Computed values

Compound & System & Theory & Remark & Mayer bond order of the forming H-Cl bond \\
\hline
transition state (TS) for gas-phase formation of Mo(OSi(NH$_2$)$_3$)Cl$_4$ and HCl from MoCl$_5$ and Si(OH)(NH$_2$)$_3$ & doublet path; second reactant: a molecular model of a silanol on nitride; surface modeled: silicon nitride & ωB97X-D3(BJ) & another of the model's groups binds in the highest saddle, which may lie too low & 0.71 \\